crystal	space group	system	functional	remark	highest zone-center phonon frequency [cm⁻¹]
cubic MnFe2Si	Fm-3m	uniaxially strained by -1.5% along [001]	PET-OMat-S (machine-learned potential)	without LO-TO splitting	346